[r2SCAN meta-GGA] monoclinic Ag5F2 in C2/m, No. 12: computed bandgap = 0.00 eV